Simulation summary

Within HSE06 with spin-orbit coupling, Ga$_{4}$Bi$_{3}$As in P$\bar{4}$3m, cubic is found to have a momentum-space separation Δk of the Weyl nodes nearest the Fermi energy from HSE06 of 0.00 Å⁻¹ and a base-10 logarithm of the electron carrier concentration per cubic centimeter at 300 K, calculated with the HSE06 hybrid functional of 20.0. RbSc$_{3}$Te$_{4}$ in P6$_{3}$/mmc, hexagonal was studied in HSE06 with spin-orbit coupling, where its momentum-space separation Δk of the Weyl nodes nearest the Fermi energy from HSE06 equals 0.00 Å⁻¹ and its base-10 logarithm of the electron carrier concentration per cubic centimeter at 300 K, calculated with the HSE06 hybrid functional equals 20.94. Within HSE06 with spin-orbit coupling, Hg$_{5}$Te$_{4}$Se in R3m, rhombohedral is found to have a momentum-space separation Δk of the Weyl nodes nearest the Fermi energy from HSE06 of 0.00 Å⁻¹ and a base-10 logarithm of the electron carrier concentration per cubic centimeter at 300 K, calculated with the HSE06 hybrid functional of 18.3. Sn$_{2}$TeSe in Pm, monoclinic was studied in HSE06 with spin-orbit coupling, where its momentum-space separation Δk of the Weyl nodes nearest the Fermi energy from HSE06 equals 0.00 Å⁻¹ and its base-10 logarithm of the electron carrier concentration per cubic centimeter at 300 K, calculated with the HSE06 hybrid functional equals 19.0. ikunolite (Bi$_{4}$S$_{3}$) in R$\bar{3}$m, rhombohedral was studied in HSE06 with spin-orbit coupling, where its momentum-space separation Δk of the Weyl nodes nearest the Fermi energy from HSE06 equals 0.00 Å⁻¹ and its base-10 logarithm of the electron carrier concentration per cubic centimeter at 300 K, calculated with the HSE06 hybrid functional equals 20.1.